Within r2SCAN+D4, ordered InSe0.5S0.5 (space group P-6m2, no. 187) is found to have an electron effective mass m* of 0.14 m₀.